An O atom (neighbours Zn at 1.96 Å (which has 5 O), Zn at 1.99 Å (4 O), Zn at 2.01 Å (4 O), In at 2.08 Å (4 O); 2.57 Å from the defect) at an O vacancy holding one H (charge -1; as H on metal; the missing O was bonded to 2 In and 1 Zn; nearest metals In at 1.7 Å, Zn at 1.8 Å, In at 2.6 Å, Zn at 2.8 Å and In at 3.0 Å) in amorphous In-Zn mixed oxide with a molar In-to-Zn ratio of 1:5 was studied in HSE06 ΔSCF on r2SCAN geometries (remark: not checked against measurements; a learned potential made the glass; it may ionize in a larger cell; metals trap two of the electrons, and in HSE06 such forms are almost never as stable as charge +1; without the cell's charged background, about 0.2 eV higher per unit of positive charge), where its oxygen 1s core-level binding energy minus its mean value in the film without defects equals -0.39 eV. non-polar orthorhombic (Pbcn) HfO2 with Ca on 6.25% of the cation sites and Nb on 12.5% of the cation sites (stress-free, one quasi-random Hf26Nb4Ca2O64 cell) was studied in r2SCAN (remark: not checked against measurements), where its energy relative to the polar o-phase (Pca2_1) equals 10.2 meV per formula unit.